Y5IrZn4 [P4/mmm], (110) surface, 7.4 Å film | DFT-LDA | near-Fermi-level density of states (DOS, window half-width ≈ 0.2 eV): 0.880 states/eV per atom
Fe2PdNi [I4/mmm] | HSEsol | near-Fermi-level density of states (DOS, window half-width ≈ 0.2 eV): 0.374 states/eV per atom | spin polarization around the Fermi energy: -46.44 % | maximum local spin moment: 3.280 Bohr magnetons
tetragonal SrIrCoSi2 [I-4m2, No. 119], (100) slab, film thickness 8.0 Å | OFR2 | near-Fermi-level density of states (DOS, window half-width ≈ 0.2 eV): 0.489 states/eV per atom
tetragonal Hf4MnRh3 [P4/mmm, No. 123], (110) slab, film thickness 11.4 Å | HISS | near-Fermi-level density of states (DOS, window half-width ≈ 0.2 eV): 0.307 states/eV per atom
tetragonal MoPt3 [I4/mmm, No. 139], (100) slab, film thickness 5.8 Å | GGA-PBEsol | near-Fermi-level density of states (DOS, window half-width ≈ 0.2 eV): 1.228 states/eV per atom
rhombohedral PdTe [R3m, No. 160], (11-20) slab, film thickness 22.1 Å | mBEEF | near-Fermi-level density of states (DOS, window half-width ≈ 0.2 eV): 0.392 states/eV per atom
rhombohedral Rh3Al4 [R-3m, No. 166], (0001) slab, film thickness 13.4 Å | vdW-DF3-opt1 | near-Fermi-level density of states (DOS, window half-width ≈ 0.2 eV): 0.471 states/eV per atom
tetragonal CeZn2Al2 [I4/mmm, No. 139] | v2-sregTM | near-Fermi-level density of states (DOS, window half-width ≈ 0.2 eV): 1.223 states/eV per atom | spin polarization around the Fermi energy: 74.81 % | maximum local spin moment: 0.768 Bohr magnetons
tetragonal MgHfZrZn [P4mm, No. 99], (110) slab, film thickness 10.9 Å | r²SCAN | near-Fermi-level density of states (DOS, window half-width ≈ 0.2 eV): 0.861 states/eV per atom
orthorhombic Ni5Si [Cmmm, No. 65] | LDA+SOC | near-Fermi-level density of states (DOS, window half-width ≈ 0.2 eV): 1.255 states/eV per atom | maximum local spin moment: 0.001 Bohr magnetons
rhombohedral BaAgZn2 [R3m, No. 160], (11-20) slab, film thickness 4.5 Å | HISS | near-Fermi-level density of states (DOS, window half-width ≈ 0.2 eV): 0.738 states/eV per atom
trigonal Mo2Cr [P-3m1, No. 164] | SOGGA | near-Fermi-level density of states (DOS, window half-width ≈ 0.2 eV): 0.705 states/eV per atom | average vF: 5.935 10⁵ m/s
orthorhombic Ti3Ir2NiInAl2 [Amm2, No. 38], (010) slab, film thickness 6.2 Å | TASK | near-Fermi-level density of states (DOS, window half-width ≈ 0.2 eV): 0.953 states/eV per atom
tetragonal Ta4Pt [I4/m, No. 87] | TM | near-Fermi-level density of states (DOS, window half-width ≈ 0.2 eV): 0.740 states/eV per atom
monoclinic Ti2Cr2C3 [C2/m, No. 12], (001) slab, film thickness 14.4 Å | DFT-LDA | near-Fermi-level density of states (DOS, window half-width ≈ 0.2 eV): 0.858 states/eV per atom | maximum local spin moment: 0.000 Bohr magnetons
trigonal LaAu2ZnAl2 [P-3m1, No. 164], (11-20) slab, film thickness 4.4 Å | r²SCAN | near-Fermi-level density of states (DOS, window half-width ≈ 0.2 eV): 0.642 states/eV per atom